{"formula": "RbCaVI2Cl4", "sg": "C2", "case": "in the ferromagnetic phase", "xc": "mBEEF", "remark": "doubtful: it includes the strain energy of another functional's geometry", "formation energy from the elements [eV atom⁻¹]": -1.90}